Formula & Symmetry & Case & Functional & Remark & Mean electron mass [electron masses] \\
\hline
tetragonal boron antimonide & P4₂/mnm & - & TASK & - & 0.35 \\
Al3N2P & Cmc21 & - & SCAN+rVV10 & - & 0.39 \\
triclinic C₁₄N₂H₆SeS & P1 & - & mTASK & doubtful & 0.40 \\
ZrMoWO8 & Cm & at 3 GPa & MGGAC & doubtful & 1.20 \\